gas-phase dissociation Rh(Me-amd)(cod)⁺ → Rh(cod) + Me-amd⁺ (rearranged), Me-amd: N,N'-dimethylacetamidinato, cod: 1,5-cyclooctadiene by ωB97M-V//ωB97X-D3(BJ) (remark: not checked against measurements) → dissociation energy at 0 K 5.58 eV
clean Ru(0001), reaction Hf(NEtMe)4 → C12H31HfN4* + H* (by C-H scission; Hf(NEtMe)4 = tetrakis(ethylmethylamido)hafnium) at a full inhibitor layer of 3-hexyne (bound by hexyne → C6H9* + ½ H2; 3.2 per nm²), less one molecule per cell,, 10 Pa gas pressure, 1.57 nm² cell by transition-state theory on optB88-vdW//r²SCAN+rVV10 (remark: not checked against measurements; a product has no bond to the surface, and might desorb; an unconfirmed saddle; assumes that the H is carried off; with estimated vibrations) → log10 of the net rate per site in s⁻¹, ignoring competing reactions (150 °C) -6.3, log10 of the net rate per site in s⁻¹, ignoring competing reactions (250 °C) -6.5, log10 of the net rate per site in s⁻¹, ignoring competing reactions (350 °C) -6.5
a free-standing (101) film of 5 cation layers cut from tetragonal (P42/nmc) HfO2, indexed on a 3.6 × 3.6 × 5.2 Å cell, with 2 × (O replaced by NH) on each face per 45 Å² cell by r²SCAN+rVV10 (remark: not checked against measurements; it may have no barrier to the lower form; sensitive to the arrangement of H; only metastable; the k-mesh can miss a band edge) → ionisation energy (mean of both faces) 5.54 eV, electron affinity (mean of both faces) 1.48 eV, theoretical band gap (counting any surface states) 4.06 eV
clean Mo(110), reaction Mo(C6H6)2 → C12H11Mo* + H* (by C-H scission) at a full inhibitor layer of (dimethylamino)trimethylsilane (bound by SiMe3(NMe2) → SiC5H14N* + ½ H2; 2.0 per nm²), less one molecule per cell,, 10 Pa gas pressure, 1.54 nm² cell by transition-state theory on optB88-vdW//r²SCAN+rVV10 (remark: not checked against measurements; with estimated vibrations) → Arrhenius activation energy of the reaction from the adsorbed state (250 °C) 0.14 eV, log10 of the rate constant of the reaction from the adsorbed state in s⁻¹ (250 °C) 11.7, log10 of the reverse rate constant in s⁻¹ (250 °C) 7.4
InGaZnO4 (amorphous), Ga atom (neighbours O at 1.79, 1.83, 1.88 and 1.89 Å; nearest metal Ga at 3.08 Å; 4.19 Å from the defect) at interstitial H (charge 0; as H on metal; nearest metals Zn at 1.7 Å, Zn at 2.7 Å, Zn at 2.8 Å, Ga at 2.9 Å and Zn at 3.0 Å) by LAK on r²SCAN geometries (remark: a learned potential made the glass; the isotropic part lacks core polarization; this form is never the stable one in HSE06) → isotropic ⁶⁹Ga hyperfine coupling 12.7 MHz, principal ⁶⁹Ga hyperfine value (smallest in size) 8.5 MHz, principal ⁶⁹Ga hyperfine value (middle in size) 8.9 MHz, principal ⁶⁹Ga hyperfine value (largest in size) 20.6 MHz
SiO2 on fully relaxed (001) Si0.75Ge0.25, O atom (bonded to 2 Si at 1.60 Å with an angle of 144°; 6.0 Å into the amorphous SiO2 from the interface) in a stack by HSE06 (remark: one small model of the interface; the alloy is an ordered stand-in) → intrinsic-atomic-orbital (IAO) charge of O (ground state) -0.93 e
amorphous SiO2 with 4.1 OH per nm², reaction O-H* + Si(nPr)(OMe)3 → O-Si(nPr)(OMe)2* + MeOH (Si(nPr)(OMe)3 = trimethoxy(propyl)silane), 1.45 nm² cell by optB88-vdW//r²SCAN+rVV10 (remark: r2SCAN+rVV10 missed its lab check on barriers; one patch of a glass that a learned potential made; the slab has a lower form) → activation barrier (from the adsorbed state) 1.45 eV, transition-state energy (relative to the separated reactants) -0.26 eV
rutile TiO2 (P42/mnm), Al on Ti's site, charge +1, spin 1, about Cs symmetry, nucleus: O with 2 Ti at 1.87 to 2.06 Å and 1 Al at 1.92 Å, 2.66 Å from the atom with the most spin by PBEsol on HSE06 geometries → isotropic ¹⁷O hyperfine coupling a -5.09 MHz, axial ¹⁷O hyperfine coupling b (A∥ = a + 2b) 3.44 MHz, quadrupole coupling eQVzz/h of ¹⁷O -1.71 MHz, net spin on the atom (in its Voronoi cell) 0.084 electrons